* reaction CH₃* → CH₂* + H* on HfSi(210): non-spin-polarized r2SCAN+rVV10//rev-vdW-DF2 (remark: the same calculation in rev-vdW-DF2 missed its lab check; these minima needn't be the lowest) forward barrier from the local minimum just before the transition state 0.909 eV, reverse barrier from the local minimum just after the transition state 1.037 eV
* reaction AlH3(N(CH3)3)* → AlH2(N(CH3)3)* + H* on IrAl(110): non-spin-polarized r2SCAN+rVV10//rev-vdW-DF2 (remark: the same calculation in rev-vdW-DF2 missed its lab check; these minima needn't be the lowest) forward barrier from the local minimum just before the transition state 0.179 eV, reverse barrier from the local minimum just after the transition state 0.012 eV
* CH₃C(CH)C(CH₃)CHO* → CH₃C(C)C(CH₃)CHO* + H* on Ru(101̄5): non-spin-polarized r2SCAN+rVV10//rev-vdW-DF2 (remark: the same calculation in rev-vdW-DF2 missed its lab check; these minima needn't be the lowest) forward barrier from the local minimum just before the transition state 0.067 eV, reverse barrier from the local minimum just after the transition state 0.794 eV
* reaction CH₃CH(CH₃)NCH₂* → CH₃CH(CH₃)NCH* + H* on CoSi₂(111): non-spin-polarized r2SCAN+rVV10//rev-vdW-DF2 (remark: the same calculation in rev-vdW-DF2 missed its lab check; these minima needn't be the lowest) forward barrier from the local minimum just before the transition state 0.237 eV, reverse barrier from the local minimum just after the transition state 0.658 eV
* cyclo[CH₂CH₂CH₂CHCH]* → cyclo[CH₂CH₂CHCHCH]* + H* on Cu(111): non-spin-polarized r2SCAN+rVV10//rev-vdW-DF2 (remark: the same calculation in rev-vdW-DF2 missed its lab check; these minima needn't be the lowest) forward barrier from the local minimum just before the transition state 1.096 eV, reverse barrier from the local minimum just after the transition state 0.402 eV
* reaction SiBrI* → SiI* + Br* on C54-TiSi2(111): non-spin-polarized r2SCAN+rVV10//rev-vdW-DF2 in VASP (remark: the same calculation in rev-vdW-DF2 missed its lab check; these minima needn't be the lowest) forward barrier from the local minimum just before the transition state -0.003 eV, reverse barrier from the local minimum just after the transition state 0.499 eV
* decomposition of adsorbed cyclic CH(O)CHCHCHCH to adsorbed cyclopentadienyl and adsorbed atomic oxygen on the (111) surface of iridium: non-spin-polarized r2SCAN+rVV10//rev-vdW-DF2 in VASP (remark: the same calculation in rev-vdW-DF2 missed its lab check; these minima needn't be the lowest) forward barrier from the local minimum just before the transition state 1.056 eV, reverse barrier from the local minimum just after the transition state 1.546 eV
* reaction cyclo[C(CH2CH3)CH2CH2CH2CH2]* → cyclo[C(CH2CH3)CH2CH2CH2CH]* + H* on δ-Ni2Si(100): non-spin-polarized r2SCAN+rVV10//rev-vdW-DF2 (remark: the same calculation in rev-vdW-DF2 missed its lab check; these minima needn't be the lowest) forward barrier from the local minimum just before the transition state 0.018 eV, reverse barrier from the local minimum just after the transition state 0.170 eV
* the reaction cyclo[CCHCHCHCH]* → cyclo[CCCHCHCH]* + H* on Al3Ta(110): non-spin-polarized r2SCAN+rVV10//rev-vdW-DF2 (remark: the same calculation in rev-vdW-DF2 missed its lab check; these minima needn't be the lowest) forward barrier from the local minimum just before the transition state 1.238 eV, reverse barrier from the local minimum just after the transition state 0.274 eV
* the reaction CHCC* → CH* + C2* on W(110): non-spin-polarized r2SCAN+rVV10//rev-vdW-DF2 in VASP (remark: the same calculation in rev-vdW-DF2 missed its lab check; these minima needn't be the lowest) forward barrier from the local minimum just before the transition state 0.336 eV, reverse barrier from the local minimum just after the transition state 1.132 eV
* SiFN(CH₃)₂* dissociation into N(CH₃)₂* and SiF* on the IrSi(011) surface: non-spin-polarized r2SCAN+rVV10//rev-vdW-DF2 in VASP (remark: the same calculation in rev-vdW-DF2 missed its lab check; these minima needn't be the lowest) forward barrier from the local minimum just before the transition state 0.507 eV, reverse barrier from the local minimum just after the transition state 0.221 eV
* reaction MoCp(CO)* → Mo(Cp)* + CO* on Mo(111): non-spin-polarized r2SCAN+rVV10//rev-vdW-DF2 (remark: the same calculation in rev-vdW-DF2 missed its lab check; these minima needn't be the lowest) forward barrier from the local minimum just before the transition state 0.044 eV, reverse barrier from the local minimum just after the transition state 0.730 eV
* reaction RuH(PF3)2* → Ru(PF3)2* + H* on CsCl-type RuSi(110): non-spin-polarized r2SCAN+rVV10//rev-vdW-DF2 in VASP (remark: the same calculation in rev-vdW-DF2 missed its lab check; these minima needn't be the lowest) forward barrier from the local minimum just before the transition state 0.666 eV, reverse barrier from the local minimum just after the transition state 0.019 eV
* reaction CHCHCHC* → CHCHCH* + C* on tetragonal MoSi2(112): non-spin-polarized r2SCAN+rVV10//rev-vdW-DF2 (remark: the same calculation in rev-vdW-DF2 missed its lab check; these minima needn't be the lowest) forward barrier from the local minimum just before the transition state 1.632 eV, reverse barrier from the local minimum just after the transition state 0.768 eV
* reaction N2* → 2 N* on Al3Ti(110): non-spin-polarized r2SCAN+rVV10//rev-vdW-DF2 in VASP (remark: the same calculation in rev-vdW-DF2 missed its lab check; these minima needn't be the lowest) forward barrier from the local minimum just before the transition state 0.320 eV, reverse barrier from the local minimum just after the transition state 2.321 eV
* reaction SiH4* + Cl* → SiH3* + HCl* on MnP-type RhSi(011): non-spin-polarized r2SCAN+rVV10//rev-vdW-DF2 (remark: the same calculation in rev-vdW-DF2 missed its lab check; these minima needn't be the lowest) forward barrier from the local minimum just before the transition state 1.391 eV, reverse barrier from the local minimum just after the transition state 0.500 eV